Within HSE06 hybrid DFT, Ac4O5Te (P-3m1) is found to have a calculated band gap of 1.92 eV.
tetragonal Co₂HfSi₂ (I4/mmm) was studied in r2SCAN meta-GGA, where its share of sunlight that a flat surface absorbs equals 45 %, its plasmonic quality −ε1/ε2 at 633 nm equals 0.00, its reflectance at 633 nm equals 49 %, its contrast of the reflectance between polarisations at 633 nm equals 19 points and its ratio of the second-greatest to the greatest of the three principal plasma energies equals 0.66.
Within r2SCAN meta-GGA, orthorhombic PdLi₄H₄ (Cmcm) is found to have a magnetic moment of 0.00 μB per atom.
Within r2SCAN meta-GGA, trigonal Be₃Ni₄Si₃ (P-3m1) is found to have a phonon-limited resistivity at 300 K of 6.8 μΩ cm.